DFT results

rhombohedral NaLaSe2 [R-3m] by r2SCAN -> net magnetic moment 0.00 μB/atom
half-Heusler VRuSb by r2SCAN -> net magnetic moment 0.00 μB/atom
wurtzite ZnPo by r2SCAN+rVV10 -> net magnetic moment 0.00 μB/atom
trigonal Zr6CO2 [P-31m] by r2SCAN -> net magnetic moment 0.00 μB/atom
NbO2F [P3m1] by r2SCAN -> net magnetic moment 0.00 μB/atom
chalcopyrite CuInTe2 by r2SCAN+rVV10 -> net magnetic moment 0.00 μB/atom
cubic LuMgPd2 [Fm-3m] by PBEsol -> net magnetic moment 0.00 μB/atom
rhombohedral RaPtF6 [R-3] by r2SCAN -> net magnetic moment 0.00 μB/atom
monoclinic Hf2S3 [C2/m] by r2SCAN -> net magnetic moment 0.00 μB/atom
tetragonal NaMg4Tl4Pb [P4/m] by r2SCAN -> net magnetic moment 0.00 μB/atom
Pt5HgAs [P4/mmm] by r2SCAN+rVV10 -> net magnetic moment 0.00 μB/atom
tetragonal PmCuOSe [P4/nmm] by r2SCAN (remark: 4f moments left out) -> net magnetic moment 0.00 μB/atom